First-principles data

Q: What does PBEsol+DMFT give for V$_{7}$Rh (I4/mmm)?
A: The largest lasting moment of a d shell in the paramagnet is 0.292 μB, the largest instantaneous moment of a d shell is 1.914 μB and the mass enhancement of the quasiparticles is 1.278.

Task: estimate the MS-PBEl result for the (100) surface of VPt2Pd6 (Fmmm) (5.8 Å film).
Answer: density of states within about 0.2 eV of the Fermi level 0.984 states/eV per atom

Task: estimate the DFT-HSE06 result for hafnium zirconate (I4$_{1}$md).
Answer: lattice constant a 7.165 Å and lattice constant c 10.38 Å

Task: estimate the DFT-r2SCAN result for the (110) facet of Ti$_{4}$Al$_{5}$ (I4/mmm) (12.2 Å film).
Answer: work function 4.4 eV

Task: estimate the mBEEF result for FrCdP (P4/nmm) (remark: doubtful: it includes the strain energy of another functional's geometry).
Answer: energy of formation -0.3 eV per atom

Q: What does DFT (LDA) give for the (0001) facet of Ir$_{2}$In$_{3}$ (P-3m1) (16.5 Å film)?
A: The work function is 4.4 eV.

Task: estimate the r2SCAN+D3(BJ) result for a substitutional mercury impurity at the silver site in CaAg$_{2}$S$_{2}$ (P-3m1) (1 in 18).
Answer: substitution energy 1.1 eV

Q: What does r2SCAN+D3(BJ) give for a two-dimensional structure of AgCoCl$_{3}$ (Cmc2$_{1}$) (2 layers) (remark: not the ground state)?
A: The cleavage energy is 0.2 J/m².

Q: What does SevenNet-0 (machine-learned potential) give for BaCuSF (P4/nmm)?
A: The energy of formation is -2.0 eV per atom.

Task: estimate the r2SCAN+D4 result for a two-dimensional structure of CuS$_{2}$C$_{2}$O$_{6}$F$_{6}$ (P-1) (1 layer) (remark: doubtful).
Answer: mean electron mass 3.61 electron masses

Q: What does DFT (LDA) give for the (101) facet of Zr$_{2}$BiO$_{2}$ (I4/mmm) (7.1 Å film) (remark: doubtful: it includes the strain energy of another functional's geometry)?
A: The surface energy is 1.3 J/m².

Q: What does OFR2 give for a substitutional vanadium impurity at the iron site in FePt$_{3}$ (P4/mmm) (1 in 8)?
A: The density of states within about 0.4 eV of the Fermi level is 0.882 states/eV per atom, the spin polarisation near the Fermi level is -1.93 %, the net spin moment of the cell is 4.936 μB and the largest spin moment on one atom is 3.370 μB.